Calculated properties

* Hf$_3$P$_2$N$_2$ in R$\bar{3}$m, No. 166: r2SCAN meta-GGA rigidity modulus 88 GPa, Young's modulus E 223 GPa
* LiV$_3$O$_4$ in Pm$\bar{3}$m, No. 221: r2SCAN meta-GGA magnetization M 0.0 μ_B/atom